First-principles data

With rev-vdW-DF2, we obtain for SiHOC(CH3)(CHC(CH3)(O)) adsorbed on Mo(110) a shortest bond from adsorbate C to surface Mo of 2.22 Å, a shortest bond from adsorbate O to surface Mo of 2.11 Å, a shortest bond from adsorbate Si to surface Mo of 2.46 Å, a longest C-C bond length within the adsorbate of 1.51 Å, a longest C-O bond length within the adsorbate of 1.47 Å and a O-Si bond length within the adsorbate of 1.90 Å.